Calculated properties

compound  symmetry  case  method  remark  result
V5S8  C2/m  Ag substituting for V (site 3 of 3), 1 in 10  r²SCAN  -  unit-cell edge length a 11.13 Å; lattice parameter b 6.880 Å; unit-cell parameter c 8.028 Å; mean dopant-site bond length (CN = 6) 2.565 Å; relative change in volume per atom 3.120 %
tetragonal RuTa4W  P4/mmm, no. 123  (110) surface plane, 6.8 Å thick film  r²SCAN  -  E_vac − E_F 4.7 eV
triclinic Ag2BaS3SeSn  P1, no. 1  Cu_Ag (site 2 of 2), on 1 of 8 sublattice sites  HSE  -  substitution energy -0.1 eV
CsNaC2  Pbcm  Si substituting for C (5-fold site), 1 in 16  mBEEF  doubtful: it includes the strain energy of another functional's geometry  substitution energy 1.6 eV
NaIrS2  P-3m1  neutral Na vacancy, 36-atom cell, from the pure elements  HSE  doubtful: it includes the strain energy of another functional's geometry  defect formation energy 2.5 eV
rhombohedral Al2Ga3PSb4  R3m, no. 160  (11-20) surface plane, 6.4 Å thick film  HSE  -  electron affinity 4.6 eV
tetragonal BeS2Zn  I-42d, no. 122  V_Be⁰, 32-atom simulation cell  r²SCAN  -  mean outward relaxation of the nearest neighbours around the defect 0.057 Å; largest displacement of a host atom 0.057 Å
orthorhombic Ir5Ta3  Cmmm, no. 65  Ni_Ir (site 1 of 3), on 1 of 20 sublattice sites  GGA-PBEsol  -  substitution energy 0.6 eV
monoclinic Ca2SrZn9  C2/m, no. 12  Sc_Ca, on 1 of 6 sublattice sites  HSE  -  electronic density of states near the Fermi level (within about 0.4 eV) 0.369 states/eV per atom
tetragonal Mn3NbTi2  P4/mmm, no. 123  vanadium on the Ti site, on 1 of 8 sublattice sites  MACE-MPA-0 (machine-learned potential)  -  substitution energy -0.1 eV
tetragonal Ca2CuIrN  P4/mmm, no. 123  -  optB88-vdW  -  electronic density of states near the Fermi level (within about 0.4 eV) 0.363 states/eV per atom
monoclinic Co5Ir  Cm, no. 8  -  GGA-PBEsol  -  K_0 254 GPa
tetragonal Ag3AlAu4  P4/mmm, no. 123  Ag_Au⁰ (13-fold site), 32-atom simulation cell  r²SCAN+D3(BJ)  -  electronic density of states near the Fermi level (within about 0.4 eV) 0.259 states/eV per atom
YRhBC  P4/nmm  neutral Rh interstitial, 32-atom cell, from the pure elements  GGA-PBEsol  -  defect formation energy 2.9 eV
tetragonal Nb2S  P4/nmm, no. 129  (100) surface plane, 6.7 Å thick film  r²SCAN  -  specific surface energy 2.0 J/m2
rock-salt OZn  Fm-3m, no. 225  Na_Zn, on 1 of 27 sublattice sites  mBEEF  -  maximum local spin moment 0.040 μB